Task: estimate the r2SCAN molecular dynamics result for the recoil ejection of GeCl from the surface of Si<sub>0.5</sub>Ge<sub>0.5</sub>(100)-2×1 passivated with one chlorine atom per dimer atom (kick 50° from the outward normal at a random open azimuth to the group GeCl as a whole, which has 2 Ge-Ge and 1 Ge-Si bonds to the surface and whose Ge lies 2.05 Å below the highest atom, 1.22 nm² cell at 0 K, one trajectory after a recoil of 8.153 eV).
Answer: rise of the GeCl (at 22.01 fs) 0.52 Å, rise of the GeCl (at 48.74 fs) 1.04 Å, rise of the GeCl (at 77.84 fs) 1.50 Å, rise of the GeCl (at 111.41 fs) 2.00 Å, rise of the GeCl (at 149.15 fs) 2.55 Å and rise of the GeCl (at 180.83 fs) 3.01 Å